Calculated properties

Calculations on tetragonal ordered BaMg₂In₁.₅Ga₀.₅ in P-4m2 with r2SCAN yield a color coordinate L* of 75, a color coordinate a* of 3, a b* of -4 and a CIELAB chroma C* of 5.